DFT-r2SCAN gives titanium vacancy in amorphous Ti42Si8N50 (mean value over the sites sampled) (remark: not checked against measurements; a learned potential made the glass; other atoms move most in some hops; sites were chosen for an easy hop of the host's atom) an energy barrier for a neighboring Ti atom to hop into the vacancy of 1.04 eV.

PBEsol on r2SCAN geometries predicts that titanium vacancy in amorphous Ti38B25N37 (mean value over the sites sampled) (remark: not checked against measurements; a learned potential made the glass; sites were chosen for an easy hop of the host's atom) has an energy barrier for a neighboring Ti atom to hop into the vacancy of 1.24 eV.

PBEsol on r2SCAN geometries gives a vacancy of Ti in amorphous Ti42C17N41 (mean over sites) (remark: not checked against measurements; a learned potential made the glass; sites were chosen for an easy hop of the host's atom) an energy barrier for a neighboring Ti atom to hop into the vacancy of 1.38 eV.

DFT-r2SCAN predicts that titanium vacancy in amorphous TiN (mean value over the sites sampled) (remark: not checked against measurements; a learned potential made the glass; sites were chosen for an easy hop of the host's atom) has an energy barrier for a neighboring Ti atom to hop into the vacancy of 1.34 eV.